Simulation summary

| crystal | case | theory | remark | closest silicon–sulfur distance, charge state +4 [angstrom] |
|---|---|---|---|---|
| hexagonal cadmium sulfide | silicon in an interstitial position (Si<sub>i</sub>) | DD-RSH-CAM | the guest may have taken a host atom's site | 2.12 |